{"formula": "CaNiIn₂", "sg": "Cmcm", "case": "(0 0 1)-oriented surface, 15.0 Å thick layer", "xc": "r2SCAN+rVV10", "density of electronic states g(E) within roughly 0.2 eV on either side of the Fermi level [states/eV per atom]": 0.590}
{"formula": "Ti2WCo3Ge3", "sg": "Amm2", "case": "(010) surface, 10.5 Å film", "xc": "hybrid DFT (HSE06)", "density of electronic states g(E) within roughly 0.2 eV on either side of the Fermi level [states/eV per atom]": 0.163, "spin polarization near the Fermi level [%]": 73.12, "highest spin moment of any atom [μ_B]": 1.820}
{"formula": "Pd₆Ag₅Bi", "sg": "Cmmm", "case": "(0 1 0)-oriented surface, 6.2 Å thick layer", "xc": "DFT (r2SCAN)", "remark": "doubtful", "density of electronic states g(E) within roughly 0.2 eV on either side of the Fermi level [states/eV per atom]": 0.268}
{"formula": "VMoRu", "sg": "P4/nmm", "case": "(0 0 1)-oriented surface, 9.2 Å thick layer", "xc": "DFT (r2SCAN)", "density of electronic states g(E) within roughly 0.2 eV on either side of the Fermi level [states/eV per atom]": 0.723}
{"formula": "HfV₃C₄", "sg": "R3̄m", "case": "(112̄0)-oriented surface, 7.5 Å thick layer", "xc": "r2SCAN+SOC", "density of electronic states g(E) within roughly 0.2 eV on either side of the Fermi level [states/eV per atom]": 0.442}
{"formula": "Sc2RuZn2", "sg": "I4/mmm", "case": "(110) surface, 6.8 Å film", "xc": "DFT (PBEsol)", "remark": "doubtful", "density of electronic states g(E) within roughly 0.2 eV on either side of the Fermi level [states/eV per atom]": 0.594}
{"formula": "Y₅Ru₄Ni", "sg": "P4/mmm", "xc": "vdW-DF3-opt2", "density of electronic states g(E) within roughly 0.2 eV on either side of the Fermi level [states/eV per atom]": 0.573}
{"formula": "Pd6BBi2", "sg": "Fm-3m", "case": "(111) surface, 9.6 Å film", "xc": "vdW-DF2", "remark": "doubtful", "density of electronic states g(E) within roughly 0.2 eV on either side of the Fermi level [states/eV per atom]": 0.518}
{"formula": "CaInF₆", "case": "slab model of the (001) surface, ~13 Å thick, outermost F replaced by Br", "xc": "SG4", "density of electronic states g(E) within roughly 0.2 eV on either side of the Fermi level [states/eV per atom]": 1.970}
{"formula": "Sr3PdSn3Bi2", "case": "(10-10) film, about 14 Å thick (on the ordered crystal's own axes), with Ba for the outermost Sr", "xc": "DFT (PBEsol)", "density of electronic states g(E) within roughly 0.2 eV on either side of the Fermi level [states/eV per atom]": 0.362}
{"formula": "PrCo2B2", "sg": "I4/mmm", "xc": "HISS", "density of electronic states g(E) within roughly 0.2 eV on either side of the Fermi level [states/eV per atom]": 0.209, "spin polarization near the Fermi level [%]": 13.40, "highest spin moment of any atom [μ_B]": 1.985}
{"formula": "MoRuGe", "sg": "P6̄m2", "case": "(112̄0)-oriented surface, 4.2 Å thick layer", "xc": "DFT (PBEsol)", "density of electronic states g(E) within roughly 0.2 eV on either side of the Fermi level [states/eV per atom]": 0.898}
{"formula": "LaZr₂Ir₂", "sg": "I4/mmm", "case": "(1 0 0)-oriented surface, 6.8 Å thick layer", "xc": "DFT (PBEsol)", "density of electronic states g(E) within roughly 0.2 eV on either side of the Fermi level [states/eV per atom]": 1.167}
{"formula": "Cr₃C₂", "sg": "R3̄c", "xc": "SG4", "density of electronic states g(E) within roughly 0.2 eV on either side of the Fermi level [states/eV per atom]": 1.162}
{"formula": "HfRhCoGa", "sg": "F4̄3m", "case": "(1 1 0)-oriented surface, 4.3 Å thick layer", "xc": "DFT (PBEsol)", "density of electronic states g(E) within roughly 0.2 eV on either side of the Fermi level [states/eV per atom]": 0.540, "highest spin moment of any atom [μ_B]": 0.000}
{"formula": "La2IrAg", "sg": "R-3m", "case": "(11-20) surface, 8.4 Å film", "xc": "DFT (PBEsol)", "density of electronic states g(E) within roughly 0.2 eV on either side of the Fermi level [states/eV per atom]": 0.533}